Simulation summary

formula & symmetry & system & functional & remark & highest phonon wavenumber at q = 0 (without LO–TO splitting) [cm-1] \\
\hline
AlB4N5 & Imm2 & -1% biaxial strain in the (001) plane & DFT (PBEsol) & without LO-TO splitting & 1151 \\
AlVNb6 & Cmmm & - & PET-MAD-S 1.6 (machine-learned potential) & without LO-TO splitting & 331 \\